Calculated properties

## wurtzite AlN, Si_Al, charge 0, spin 1/2, about Cs symmetry, nucleus: Al with 4 N at 1.88 to 1.90 Å, 3.15 Å from the atom with the most spin
r²SCAN on HSE06 geometries results
remark: this charge is never the stable one
²⁷Al C_Q: -2.06 MHz
atomic spin population (Voronoi partitioning): 0.020 electrons

## alpha-Al2O3, Si_Al-V_Al complex, charge +1, spin 3/2, about C3 symmetry, nucleus: Al with 6 O at 1.82 to 2.00 Å, 1.93 Å from the atom with the most spin, mean of 3 alike
PBEsol on HSE06 geometries results
remark: the ground state is unsure
²⁷Al C_Q: 3.57 MHz
atomic spin population (Voronoi partitioning): -0.003 electrons

## β-Si3N4 in P63/m, Al_Si-O_i complex, charge 0, spin 1/2, about C1 symmetry, nucleus: Al with 4 N at 1.80 to 1.99 Å and 1 O at 1.99 Å, part of the defect, 1.99 Å from the atom with the most spin
DD-PBE0 on HSE06 geometries results
²⁷Al C_Q: 17.7 MHz
atomic spin population (Voronoi partitioning): -0.004 electrons

## InGaZnO4 in P2/m, Al on Zn's site next to interstitial O, Ga and Zn ordered in rows, charge 0, spin 1/2, about C1 symmetry, nucleus: Al with 5 O at 1.79 to 1.87 Å, part of the defect, 1.79 Å from the atom with the most spin
r²SCAN on HSE06 geometries results
remark: this charge is never the stable one
²⁷Al C_Q: 9.41 MHz
atomic spin population (Voronoi partitioning): -0.008 electrons

## HfZrO4 in Pc, Al on Zr's site next to a vacancy of O, polar orthorhombic phase, Hf and Zr in alternate (001) planes, charge +2, spin 1/2, on the O site with 2 Hf and 2 Zr at a mean 2.19 Å, about C1 symmetry, nucleus: Al with 6 O at 1.92 to 1.98 Å, part of the defect, 1.95 Å from the atom with the most spin
PBEsol on HSE06 geometries results
²⁷Al C_Q: 3.50 MHz
atomic spin population (Voronoi partitioning): -0.006 electrons